Task: estimate the PET-OMat-S (machine-learned potential) result for rhombohedral Pb4SnSe3Te2 in No. 160 ((11-20) in-plane biaxial strain of +0.75%).
Answer: volume 32 Å³/atom

Task: estimate the vdW-DF3-opt2 result for tetragonal PbHg4Te5 in No. 119.
Answer: volume 38 Å³/atom